formula	space group	case	theory	remark	result
NbW3	Immm	-	LAK	doubtful	⟨v_F⟩ 7.692 10⁵ m/s
delafossite PtCoO2	-	-	optB88-vdW	-	⟨v_F⟩ 5.342 10⁵ m/s
ScZrRuCu	F-43m	on the lattice of ScZrRuIr	HSE06	doubtful	⟨v_F⟩ 5.557 10⁵ m/s
AuInSe2	R3m	on the lattice of TlInSe2	r²SCAN	doubtful	⟨v_F⟩ 4.476 10⁵ m/s
VCu	P21/m	-	PBEsol	doubtful	⟨v_F⟩ 2.909 10⁵ m/s
L12 PtPd3	Pm-3m	-	LDA	doubtful	⟨v_F⟩ 2.556 10⁵ m/s
L1₂-ordered Pt3Ag	-	-1% uniaxial strain along [110]	LAK	-	⟨v_F⟩ 4.081 10⁵ m/s; elastic strain energy 0.716 meV/atom; axial stress under uniaxial loading (tensile positive) -1.487 GPa
Sr2Cu	Fm-3m, No. 225	-	PBEsol	-	⟨v_F⟩ 3.588 10⁵ m/s; modulus of rigidity (Hill average) 4.84 GPa; E_Hill 13.43 GPa; C11 48.13 GPa; C12 5.88 GPa; C44 0.55 GPa
WTi	Fd-3m, No. 227	-	PBEsol	doubtful	⟨v_F⟩ 4.102 10⁵ m/s
WRuNi2	P4/mmm	-	WC	doubtful	⟨v_F⟩ 2.661 10⁵ m/s
AgCu	Pm-3m	-	HSE12s	doubtful	⟨v_F⟩ 14.72 10⁵ m/s
NiAs-type ScTe	-	-1% biaxial strain in the (11-20) plane	r²SCAN	doubtful	⟨v_F⟩ 2.970 10⁵ m/s
WPt2	I4/mmm, No. 139	-	r²SCAN-L	doubtful	⟨v_F⟩ 2.239 10⁵ m/s
RhIn	P63/mmc	on the lattice of PdIn	SCAN+rVV10	doubtful	⟨v_F⟩ 2.452 10⁵ m/s
Mg2GeSi	Amm2	-	PBEsol	doubtful	⟨v_F⟩ 7.499 10⁵ m/s
Ti2C	P-3m1	-	HSEsol	doubtful	⟨v_F⟩ 4.089 10⁵ m/s
MoAu	Pmmn	on the lattice of TaAu	vdW-DF-cx	doubtful	⟨v_F⟩ 3.436 10⁵ m/s
SnAgGe	F-43m	-	r²SCAN	doubtful	⟨v_F⟩ 9.560 10⁵ m/s
CaAgYZn	P4mm, No. 99	-	SOGGA	-	⟨v_F⟩ 3.901 10⁵ m/s
Ca2AgIn	P4/mmm	-	LAK	doubtful	⟨v_F⟩ 5.509 10⁵ m/s
alpha-Ta2C	P-3m1	+1.6% biaxial strain in the (11-20) plane, other dimensions held	LDA	doubtful	⟨v_F⟩ 3.803 10⁵ m/s
trigonal BaSi2	P-3m1	at 2 GPa	PBEsol	doubtful	⟨v_F⟩ 5.832 10⁵ m/s
In2AuAg	Fm-3m, No. 225	on the lattice of Mg2AuAg	LDA+SOC	doubtful	⟨v_F⟩ 9.346 10⁵ m/s
YLaAgCu	F-43m, No. 216	-	PBEsol	doubtful	⟨v_F⟩ 3.350 10⁵ m/s